Computed values

Compound	Space group	System	Functional	Result
Y$_{2}$PtAs$_{2}$ (yttrium platinum arsenide)	-	film with its surfaces parallel to the (11$\bar{2}$0) planes, thickness ≈ 8 Å, indices referred to the ordered cell, Ni substituted for the outermost Pt	DFT-r2SCAN	ionization potential (IP) 3.6 eV
Ca$_{4}$IrO$_{6}$ (calcium iridium oxide)	R$\bar{3}$c	Mg replacing Ca (MgCa) (6-fold site), 1 in every 16 substituted	DFT-r2SCAN	substitution energy E$_{sub}$ 0.7 eV
SnSTe	C2	neutral H interstitial, 24-atom cell	MS-PBEl	D(E) averaged from about 0.4 eV below to about 0.4 eV above E$_{F}$ 0.230 states/eV per atom
CaOF	C2/m	P substituting for O, 1 in 8	DFT-HSE06	substitution energy E$_{sub}$ 3.4 eV